PBEsol on HSE06 geometries gives hafnium at an interstitial site (Hf_{i}) in diamond cubic silicon in Fd-3m (charge +1, spin 3/2, about Td symmetry, nucleus: Si with 4 Si at 2.35 to 2.36 Å, 6.1 Å from the atom with the most spin, mean of 24 alike) an integrated spin magnetization in the atom's Voronoi volume of 0.014 electrons.